Calculated properties

[LDA on rescaled PBEsol geometries] nickel (Fm-3m), type A step (close-packed edge, {100}-type riser) between (111) terraces, no reconstruction, monolayer-high, from the (112) vicinal surface with 5.7 Å wide terraces (remark: such dipoles came out smaller than the few measured ones): step dipole moment per period (positive if it lowers the work function) = 0.121 D